Calculated properties

r2SCAN meta-GGA gives Nb$_6$InBi (Pm-3) a density of 9.64 g/cm³, an energy above competing phases of 22 meV/atom, a cohesive energy of 5.45 eV/atom and a states at Fermi level of 1.42 per eV per atom. r2SCAN meta-GGA gives Nb5Pd4P4 (I4/m) a density of 8.62 g/cm³, an energy above competing phases of 18 meV/atom, a cohesive energy of 5.60 eV/atom and a states at Fermi level of 0.41 per eV per atom. r2SCAN+rVV10 gives BaIn$_4$Te$_7$ (Pmn2$_1$) a density of 5.55 g/cm³, an energy above competing phases of 45 meV/atom and a cohesive energy of 3.22 eV/atom. r2SCAN+rVV10 predicts that lithium gallium selenide (LiGaSe$_2$) (I-42d) has a density of 4.24 g/cm³, an energy above competing phases of -75 meV/atom and a cohesive energy of 3.56 eV/atom. Experiment gives LiGaSe2 (Pna21) a density of 4.24 g/cm³ (single crystal, calculated from X-ray cell). r2SCAN+rVV10 predicts that ErBiO3 (R3c) has a density of 9.31 g/cm³. r2SCAN meta-GGA predicts that Y$_2$Mo$_3$Si$_4$ (Pnma) has a density of 6.34 g/cm³, an energy above competing phases of -67 meV/atom, a cohesive energy of 5.56 eV/atom and a states at Fermi level of 0.28 per eV per atom. r2SCAN meta-GGA predicts that Na$_2$CuAl$_2$ (R-3m) has a density of 2.13 g/cm³, an energy above competing phases of 122 meV/atom, a cohesive energy of 2.65 eV/atom and a states at Fermi level of 0.39 per eV per atom. r2SCAN+rVV10 gives ordered BaSe$_{0.5}$S$_{0.5}$ (R-3m) a density of 4.67 g/cm³, an energy above competing phases of 4 meV/atom and a cohesive energy of 4.98 eV/atom.